Calculations on tetragonal GdNiBi₂ in P4/nmm with r²SCAN yield an electronic density of states near the Fermi level (within about 0.2 eV) of 0.600 states/eV per atom, a spin polarization near E_F of -9.72 % and a largest local magnetic moment (spin contribution) of 6.816 μ_B.
With r²SCAN, we obtain for orthorhombic SrCo₃O₄ in Cmmm (remark: doubtful) an electronic density of states near the Fermi level (within about 0.2 eV) of 0.571 states/eV per atom and a spin polarization near E_F of -98.83 %.